Computed values

According to PBEsol, hexagonal Ba$_{3}$SrNb$_{2}$O$_{9}$ (space group P6$_{3}$/mmc, no. 194) (ε_[1$\bar{1}$00] = +0.75%, uniaxial) has a theoretical minimum direct band gap of 3.421 eV.
At the HSE06@PBE level, rhombohedral InB$_{2}$P$_{3}$ (space group R3, no. 146) shows a theoretical minimum direct band gap of 1.437 eV.
According to PBE, Pt3TeO6 (space group R3) (remark: doubtful: the gap is so narrow that the bands may be crossed or inverted) has a theoretical minimum direct band gap of 0.039 eV.
According to r2SCANh, trigonal Zn$_{2}$SeTe (space group P3m1, no. 156) has a theoretical minimum direct band gap of 1.522 eV. Measurements on ZnSe0.5Te0.5 (alloy, F-43m) find a band gap of 2.3 eV.
At the HSE06@PBE level, an atomically thin sheet of Bi$_{3}$SbTe$_{6}$ shows a theoretical minimum direct band gap of 1.563 eV.
At the PBE level, orthorhombic NaLi$_{2}$F$_{3}$ (space group Immm, no. 71) (P = 1.5 GPa) shows a theoretical minimum direct band gap of 7.361 eV.
At the LDA level, trigonal tin dioxide (space group P3$_{2}$21, no. 154) shows a theoretical minimum direct band gap of 1.192 eV. In experiments on SnO2 (rutile, P42/mnm), the band gap is 3.59 eV (direct forbidden).
According to PBEsol, cubic potassium zinc fluoride (ε_[001] = -1%, uniaxial) has a theoretical minimum direct band gap of 5.480 eV.